Computed values

Q: What does DFT-HSE06 give for CaCd5P4 (#164)?
A: The volume is 22.0 Å³/atom.

Task: estimate the DFT-HSE06 result for Ta5Nb3Pt4 (I4mm).
Answer: volume 17.1 Å³/atom

Q: What does DFT-HSE06 give for SiGe (Pmma) (+4.5% biaxial strain in the (010) plane)?
A: The calculated band gap is 0.26 eV.
Measurements on Si0.5Ge0.5 (alloy, amorphous) find an optical gap of 1.45 eV (film, hydrogenated a-Si,Ge:H, about 50 at.% Ge, glow discharge, Tauc plot).

Task: estimate the HISS result for LaCd2SnGe (#107).
Answer: volume 24.9 Å³/atom